Calculated properties

r2SCAN + spin-orbit coupling run on C28H22Cl2N2 (No. 2) finished: valence-band spin-splitting energy = 0.00 meV, valence-band linear Rashba/Dresselhaus spin-splitting coefficient = 0.00 eV Å, spin-orbit-induced spin splitting in the conduction band = 0.00 meV, conduction-band spin-splitting coefficient α = 0.00 eV Å